DFT results

Q: What does PBEsol give for trigonal Cs3As5O9 (space group P31m)?
A: The formation energy from the elements is -1.49 eV per atom.

Q: What does PET-OMat-S (machine-learned potential) give for In4Al2P3N3 (space group Cm)?
A: The formation energy from the elements is -0.21 eV per atom.